First-principles data

r²SCAN run on Rh9Y3B2As (#164) finished: states at the Fermi level = 0.58 per eV per atom
r²SCAN run on Nb2NiIr (P4/mmm) finished: states at the Fermi level = 0.76 per eV per atom
r2SCAN+rVV10 run on Y4CaTe5 (#87) finished: states at the Fermi level = 0.50 per eV per atom
r²SCAN run on Pd3Ni4Co (#139) finished: states at the Fermi level = 1.01 per eV per atom
r²SCAN run on Au6Ba2GeSi (#12) finished: states at the Fermi level = 0.35 per eV per atom
r²SCAN run on Mn2Er (#194) finished: states at the Fermi level = 0.75 per eV per atom
r²SCAN run on Hf2TiPd4P4 (Pm) finished: states at the Fermi level = 0.10 per eV per atom
r²SCAN run on AuFe4Ti (#216) finished: states at the Fermi level = 0.47 per eV per atom
r2SCAN+rVV10 run on CeTe2 (cerium ditelluride) (#129) finished: states at the Fermi level = 0.22 per eV per atom
r²SCAN run on LaYScMg (F-43m) finished: states at the Fermi level = 1.27 per eV per atom
r²SCAN run on Zn2Pd (#63) finished: states at the Fermi level = 0.23 per eV per atom
r²SCAN run on Ga6Ru5Mg (#71) finished: states at the Fermi level = 0.21 per eV per atom